Simulation summary

We ran r2SCAN shifted to the HSE06 gap + SOC on Al1 Bi1 Cu2 Se4 (I-42m) and found that its ordinary index n_o at 589 nm (E ⊥ c) is 2.76 and its index of refraction for c-polarized light (589 nm) is 3.38.
When Pt1 Rh1 Ru2 (P4mm) is calculated with DFT-r2SCAN, the DOS at E_F is 1.07 per eV per atom.
We ran r2SCAN+rVV10 on Au2 S2 Sb1 (C2/m) and found that its formation energy per atom is -0.14 eV/atom.
We ran DFT-r2SCAN on Fe1 Nb1 Ru1 Sn1 (F-43m) and found that its DOS at E_F is 0.32 per eV per atom.
When Ba5 Ga2 Si2 (Ima2) is calculated with DFT-r2SCAN, the principal component of the electric field gradient at the gallium site is 5.88 ×10²¹ V/m², the quadrupole asymmetry parameter for gallium is 0.97, the Ga quadrupolar coupling constant C_Q (absolute value) is 24.3 MHz and the highest Ga NQR frequency is 13.9 MHz.
When MnPo2O6 (P21/c) is calculated with DFT-HSE06, the max abs(m) in Mn atomic spheres is 2.61 Bohr magnetons.
When Y4FeGa (P-1) is calculated with DFT-r2SCAN, the mean net atomic charge of Y from Bader analysis is 1.12 e, the mean net atomic charge of Fe from Bader analysis is -2.16 e and the mean net atomic charge of Ga from Bader analysis is -2.31 e.
When Li2 Pb1 S1 Se3 Si1 (Cm) is calculated with r2SCAN shifted to the HSE06 gap, the static index of refraction (electronic only) is 2.64, the ε_inf is 6.98, the refractive index at 589 nm is 2.94, the long-wavelength Δn is 0.164, the refractive-index anisotropy at 589 nm is 0.292 and the direct absorption edge (α = 1 μm⁻¹) is 2.65 eV.
We ran r2SCAN+rVV10 on Ce1 K2 Mg1 Se4 (P2/m) and found that its barycentre of the filled part of the Se 4p band referenced to the valence band edge E_v is -1.27 eV.
We ran DFT-r2SCAN on Ba2AuGe3 (P-6m2) and found that its absorptive part of the interband relative permittivity at 0.5 eV is 23, its absorptive part of the interband relative permittivity at 0.75 eV is 15, its absorptive part of the interband relative permittivity at 1 eV is 14, its absorptive part of the interband relative permittivity at 1.25 eV is 14, its absorptive part of the interband relative permittivity at 1.5 eV is 16 and its absorptive part of the interband relative permittivity at 2 eV is 13.
When Cl5 N1 Si2 (P21/c) is calculated with r2SCAN+rVV10, the electron DOS effective mass is 0.64 m0, the effective DOS N_c (T = 300 K) is 1.3e+19 cm⁻³, the spacing of the two lowest CBs is 0.31 eV, the hole mass is 11 m0, the m*_DOS,h is 12 m0 and the 300 K effective density of valence-band states N_V is 1e+21 cm⁻³.
We ran r2SCAN+rVV10 on Au1 K5 O2 Pd1 (P4/mmm) and found that its electron occupation of the 2p subshell per oxygen atom is 5.2 and its barycentre of the filled part of the O 2p band referenced to the valence band edge E_v is -2.12 eV.
When La1 Nb1 O6 Ti1 (Pna21) is calculated with DFT-r2SCAN, the principal component of the electric field gradient at the lanthanum site is 16.0 ×10²¹ V/m², the quadrupole asymmetry parameter for lanthanum is 0.07, the La quadrupolar coupling constant C_Q (absolute value) is 79.6 MHz, the highest La NQR frequency is 17.1 MHz, the principal component of the electric field gradient at the titanium site is 1.93 ×10²¹ V/m² and the quadrupole asymmetry parameter for titanium is 0.72.
We ran DFT-r2SCAN on GdRuGa3 (Pm-3m) and found that its C11 is 181 GPa, its C12 is 87.2 GPa and its C44 is 81.8 GPa.
When LaCo3O6 (C2/m) is calculated with r2SCAN+U, the K/G is 2.01, the longitudinal elastic wave velocity (v_l) is 6.77 km/s, the shear wave velocity is 3.70 km/s, the average sound speed v_avg is 4.13 km/s, the Debye temperature (Θ_D) is 543 K and the minimum lattice thermal conductivity κ_min is 1.5 W/(m·K).
When Dy2 O5 V1 (P21/c) is calculated with r2SCAN+U, the electron DOS effective mass is 6.9 m0, the effective DOS N_c (T = 300 K) is 4.5e+20 cm⁻³, the splitting between the lowest CB and the next like-spin CB is 0.01 eV, the hole mass is 14 m0, the m*_DOS,h is 11 m0 and the 300 K effective density of valence-band states N_V is 9.2e+20 cm⁻³.